{"formula": "gaseous ScH", "case": "name: scandium monohydride", "xc": "PBE0-D3(BJ)//ωB97X-D3(BJ)", "remark": "not checked against measurements", "vertical detachment energy of the anion [eV]": 0.75}
{"formula": "ligand-exchange pathway from SiH2Cl2 + Al(CH3)3 to SiH2ClCH3 + Al(CH3)2Cl in the gas phase", "xc": "transition-state theory with Eckart tunneling on PBE0-D3(BJ)//ωB97X-D3(BJ)", "remark": "not checked against measurements", "log10 k_HPL at 100 °C (k in cm³/molecule/s)": -22.7, "log10 k_HPL at 200 °C (k in cm³/molecule/s)": -21.0, "log10 k_HPL at 300 °C (k in cm³/molecule/s)": -19.9, "log10 k_HPL at 400 °C (k in cm³/molecule/s)": -19.1}
{"formula": "gaseous LaCl2(SH)", "case": "name: dichloro(sulfanyl)lanthanum", "xc": "ωB97M-V//ωB97X-D3(BJ)", "La 5d weight in the excess-electron MO of the relaxed anion [%]": 46, "La 6s weight in the excess-electron MO of the relaxed anion [%]": 42, "contribution from outside the free atoms' occupied shells to the extra electron's orbital in the optimised anion [%]": 12, "root-mean-square (RMS) radius of the orbital occupied by the extra electron in the geometry-optimized anion [angstrom]": 2.4}
{"formula": "HI* → H* + I* on I-precovered Rh(111) (6.0 I atoms/nm²)", "case": "surface cell area 1.01 nm²", "xc": "harmonic transition-state theory on optB88-vdW//rev-vdW-DF2", "remark": "the same calculation in rev-vdW-DF2 missed its lab check on clean surfaces' barriers; any barrier to entering the layer is left out; the saddle is mainly another motion than the bond's breaking", "log₁₀ of the reaction probability per gas-surface collision at 300 °C, without blocking by the layer": 0.0}
{"formula": "CsCl-type RuSi(110)/3.3 O atoms per nm²/CsCl-type RuSi(110) junction", "case": "listed in order from bottom to top, close-packed rows aligned in plane", "xc": "DFT-r2SCAN", "remark": "an idealized interface; a lower structure may exist", "average net charge of the interlayer's oxygen atoms from Bader partitioning [e]": -1.60, "shortest O-Si contact [angstrom]": 1.72, "shortest O-Ru contact [angstrom]": 2.30}
{"formula": "gaseous SnH2(thf)", "case": "thf: tetrahydrofuran", "xc": "PBE0-D3(BJ)", "magnitude of the dipole moment [D]": 4.44, "ε_HOMO [eV]": -5.66, "calculated ε_LUMO − ε_HOMO [eV]": 4.67, "vibrational zero-point energy [kJ/mol]": 342.9, "standard molar entropy at 298 K [J/(mol K)]": 396, "harmonic frequency of the strongest IR band [cm⁻¹]": 1659}
{"formula": "the gas-phase dissociative ionization e⁻ + CF2=C=CF2 → C3F3⁺ + F + 2 e⁻", "case": "parent molecule: tetrafluoroallene", "xc": "B2GP-PLYP-D3(BJ)//ωB97X-D3(BJ)", "remark": "this method's mean absolute error is over its lab check's limit", "thermodynamic threshold energy at 0 K [eV]": 13.01}
{"formula": "(Ba, H) co-doped anatase TiO2 (1 Ba_Ti + 2 H_i in 16 f.u.)", "case": "lowest in energy of the arrangements tried, cell shape and volume relaxed, space group C2, parent anatase cell axes with a ≤ b", "xc": "DFT-PBEsol", "remark": "the same calculation in r2SCAN+rVV10 missed its lab check", "wavenumber of the soft transverse optical phonon polarised along a [cm⁻¹]": 249, "b-axis soft-mode frequency [cm⁻¹]": 249, "soft TO mode frequency for E ∥ c [cm⁻¹]": 276, "proportion of the ionic dielectric response along a arising from the soft phonon": 0.23, "soft-mode fraction of the ionic dielectric constant along b": 0.23, "c-axis soft-mode contribution normalized to the c-axis ionic dielectric constant": 0.12}
{"formula": "the third intermediate in the aqueous cleavage of the In-O bond of In(OH)2(H2O)-OZn(OH)(H2O)2 (a cluster model of an oxide of In, Ga, Zn or Sn, such as IGZO or ITO) by HF2⁻", "case": "3 further explicit waters, etchant at 1 mol/L, a path on which the metal first binds the new group; at this point: with the bond whole and a new group other than water on the metal", "xc": "B3LYP-D4/C-PCM", "length of the In–O bond to the leaving group [angstrom]": 2.442}
{"formula": "IrAl (CsCl prototype), Σ3 (112)[1-10] symmetric tilt grain boundary, S on Ir site", "case": "optimal segregation site, A = 0.88 nm² per solute atom", "xc": "DFT-r2SCAN", "shortest S-Al distance from the solute [angstrom]": 2.30, "shortest S-Ir distance from the solute [angstrom]": 2.32, "Bader partial charge of the S impurity atom [e]": -1.38, "V_Vor(S solute) [Å^3]": 14.2}
{"formula": "monoclinic HfO2", "sg": "P21/c", "case": "iridium substitutional on hafnium (IrHf), spin state with total moment 1 μB for defect charge -4 and 0 μB for defect charge -5, metastable form of the defect at charge -5", "xc": "DFT-r2SCAN", "remark": "one charge is never the lowest (negative U); an unsure charge correction; such barriers missed their lab check, and real ones can be far lower", "classical thermal barrier for electron capture from the 1D configuration-coordinate model, starting charge state -4 [eV]": 0.24, "nonradiative electron capture barrier in the Marcus approximation, charge state -4 before capture [eV]": 0.22}
{"formula": "tetragonal (P42/nmc) HfO2 with Sn on 25% of the cation sites", "case": "stress-free, one quasi-random Hf24Sn8O64 cell", "xc": "DFT-r2SCAN", "remark": "not checked against measurements; the tetragonal cell is distorted, and is tetragonal only on average", "shortest cell edge in the pseudocubic setting [angstrom]": 5.063, "intermediate axis length of the pseudocubic unit cell [angstrom]": 5.080, "max(apc, bpc, cpc) [angstrom]": 5.313}
{"formula": "amorphous InGaZnO4 of low density (5.53 g/cm³)", "case": "O atom (neighbours Ga at 1.87 Å (which has 4 O), Zn at 2.01 Å (4 O), In at 2.14 Å (5 O), In at 2.43 Å (5 O)), defect-free, quenched sample 4, 1 eV broadening, energy scale calibrated to ZnO's measured peak", "xc": "LAK with a full core hole on r2SCAN geometries", "remark": "such values missed their lab check; a learned potential made the glass", "onset energy of the oxygen K-edge NEXAFS spectrum at the 0.25 Mb level [eV]": 532.23, "O K-edge absorption centroid position in the 528–548 eV window [eV]": 538.25, "O K-edge XAS peak position (1st of 3 peaks) [eV]": 534.1, "O K-edge XAS peak position (peak 2 of 3) [eV]": 535.4, "E_peak (O K-edge absorption, peak 3 of 3) [eV]": 539.7}
{"formula": "TiO2:Ge (rutile, 1 Ge_Ti in 8 f.u.)", "case": "(101)-oriented film, in-plane lattice fixed to that of SnO2, space group P1, axes as in undistorted rutile, single-domain state at 0 K, strain held fixed", "xc": "DFT (LDA)", "remark": "the same calculation in r2SCAN+rVV10 missed its lab check; the cell is polar, so this may be a frozen ferroelectric's response; undoped rutile TiO2 comes out much too soft", "Tr(ε_static)/3": 68.2, "out-of-plane static dielectric constant": 71.2, "static εr (E ∥ a)": 59.1, "static permittivity εb": 65.2, "static εr along c": 80.1}
{"formula": "OH-terminated α-cristobalite SiO2(101) (single silanols, 4.9 OH/nm²)", "case": "reaction O-H* + MoOCl4 → O-MoCl4(OH)*, 1.63 nm² supercell", "xc": "rev-vdW-DF2//r2SCAN+rVV10", "remark": "r2SCAN+rVV10 missed its lab check on barriers; a higher saddle may lie on the way", "energy barrier with respect to the adsorbed state [eV]": 0.59, "energy of the transition state with respect to the separated reactants [eV]": -0.17}
{"formula": "a shorted capacitor of wurtzite Al0.67Sc0.33N (0001) between Ti-ended TiN(111) electrodes", "case": "8 cation planes thick, ordered alloy with zigzag chains of the rarer cation, rock-salt TiN strained to fit the film, abrupt single-domain model, with 1/3 N removed for each outermost cation at its top interface, polarized away from the top interface, at the interface that the polarization points toward", "xc": "r2SCAN+rVV10", "remark": "not checked against measurements; the electrode is strained by up to 5.6%", "density of atomic contacts across the interface between film-side Sc and electrode-side Ti [per nm²]": 25.3, "shortest contact distance between film Sc and electrode Ti atoms [angstrom]": 2.77, "avg. contact length, film Sc to electrode Ti [angstrom]": 3.69, "density of atomic contacts across the interface between film-side Al and electrode-side Ti [per nm²]": 21.7, "shortest contact distance between film Al and electrode Ti atoms [angstrom]": 3.00, "avg. contact length, film Al to electrode Ti [angstrom]": 3.02}
{"formula": "4H-SiC", "case": "nickel substitutional on silicon (NiSi), at a hexagonal (h) Si lattice site, total spin moment 1 μB in the +1 charge state and 2 μB in the 0 charge state", "xc": "HISS", "remark": "such values missed their lab check", "0 K emission peak width (FWHM) for capture of a CBM electron by the +1 charge state [eV]": 0.37}
{"formula": "bare Mo(110)", "case": "reaction MoO2Cl2 → MoO2Cl* + Cl* at a full inhibitor layer of N,N-dimethylaniline (bound by PhNMe2 → C8H10N* + ½ H2; 2.0 per nm²), 1.54 nm² cell, gas at 10 Pa", "xc": "transition-state theory on r2SCAN+rVV10", "remark": "not checked against measurements; a higher saddle may lie on the way; from a constrained structure, not a true saddle; the product can fall back, so it assumes a further step that takes 1 s; with estimated vibrations", "log10 of the site-normalised net rate (s⁻¹) at 250 °C, parallel reactions not considered": -10.2, "log10 of the site-normalised net rate (s⁻¹) at 400 °C, parallel reactions not considered": -7.9, "log10 of the site-normalised net rate (s⁻¹) at 550 °C, parallel reactions not considered": -6.5}
{"formula": "the aqueous cleavage of the Si-O bond of Si(OH)3-OSi(OH)3 (a cluster model of SiO2) by H2PO4⁻", "case": "3 further explicit waters, etchant at 1 mol/L, associative path", "xc": "PBE0-D3(BJ)/SMD//B3LYP-D4", "remark": "this method missed its lab check", "G_rel of the reactant complex (RC) at 25 °C, with the infinitely separated reactants set to zero [kJ/mol]": -19.2, "relative Gibbs energy of TS1 (Si-O formation, 25 °C, separated reactants taken as zero) [kJ/mol]": 40.5, "Gibbs free energy of the intermediate (adduct) relative to the separated reactants at 25 °C [kJ/mol]": 31.3, "G(TS2) − G(separated reactants) for Si–O bond breaking with H transfer at 25 °C [kJ/mol]": 49.3, "Gibbs free energy of the product complex relative to the separated reactants at 25 °C [kJ/mol]": -13.3}
{"formula": "clean ruthenium (0001) surface", "case": "(diethylamino)trimethylsilane adsorbed, 1.01 nm² supercell", "xc": "rev-vdW-DF2//r2SCAN+rVV10", "remark": "this method missed its lab check on desorption", "energy of molecular adsorption, with negative values meaning bound [eV]": -0.97}
{"formula": "gas-phase dissociative ionization e⁻ + Ru(allyl)I(CO)3 → RuI(CO)3⁺ + allyl + 2 e⁻", "xc": "r2SCAN-D4//ωB97X-D3(BJ)", "remark": "not checked against measurements", "thermodynamic threshold energy at 0 K [eV]": 10.15}
{"formula": "a-In–Ga–Zn–O with cation ratio In:Ga:Zn = 1:3:6", "case": "O vacancy (charge +1; the missing O was bonded to 1 Ga and 3 Zn; nearest metals Zn at 1.7 Å, Zn at 2.0 Å, Zn at 2.6 Å, Ga at 2.7 Å and Ga at 3.4 Å)", "xc": "HSE06 on r2SCAN geometries", "remark": "not checked against measurements; a learned potential made the glass; this form is never the stable one in HSE06", "second-moment width √M2 of the full In, Ga and H ESR hyperfine envelope [mT]": 2.7, "standard deviation of the complete electron paramagnetic resonance line shape from hyperfine coupling to all indium, gallium and hydrogen nuclei but the single largest contributor [mT]": 2.2, "participation ratio (PR) of the spin density as a fraction of a roughly 150-atom cell": 0.039}
{"formula": "AlH3(N(CH3)3) adsorbate on W(110)", "xc": "detailed balance with unit sticking on RPBE//rev-vdW-DF2", "remark": "the same calculation in rev-vdW-DF2 missed its lab check on binding energies", "log10(kd/s⁻¹) for desorption at 200 °C": -12.6, "log10(kd/s⁻¹) for desorption at 300 °C": -7.3, "log10(kd/s⁻¹) for desorption at 400 °C": -3.7}
{"formula": "wurtzite GaN with In on 8.33% of the cation sites", "case": "(0001) film at +3% biaxial strain, one quasi-random Ga44In4N48 cell", "xc": "r2SCAN+rVV10", "average volume per cation [Å^3]": 24.26, "c/a axial ratio": 1.555, "mean wurtzite u value": 0.3845, "σ∥ (mean in-plane stress, tensile positive) [GPa]": 11.5}